Q: What does vdW-DF-cx give for C₁₂H₂₄N₂Te₂ in P1̄, #2 (remark: doubtful: it includes the strain energy of another functional's geometry)?
A: The formation enthalpy is -0.06 eV/atom.